## V2TaWGe8 (P-1)
LDA results
remark: doubtful: it includes the strain energy of another functional's geometry
formation energy referenced to the C2/m phases of VTaGe₄ and VWGe₄: -2.210 meV/atom